Calculated properties

Crystal & Space group & System & Method & Remark & Result \\
\hline
Rh3Sn & P63/mmc & - & DFT-HSE06 & - & DOS near E_F (about ±0.2 eV) 0.567 states/eV per atom \\
PdAu₃In₂(001) surface & C2/m, #12 & film thickness 8.9 Å & DFT-HSE06 & doubtful & DOS near E_F (about ±0.2 eV) 0.267 states/eV per atom \\
Co₃Ni₂Ag(112̄0) surface & P6̄m2, #187 & film thickness 6.4 Å & DFT-HSE06 & doubtful: the cells may be in different spin or electronic states, so their differences needn't come from the stated change & DOS near E_F (about ±0.2 eV) 0.191 states/eV per atom; spin polarization near E_F 6.90 %; maximum local spin moment 2.155 Bohr magnetons \\
Mg₃Sc₃Pd₂Au(101̄0) surface & P6̄2m, #189 & film thickness 18.7 Å & HSE12 & - & DOS near E_F (about ±0.2 eV) 0.572 states/eV per atom \\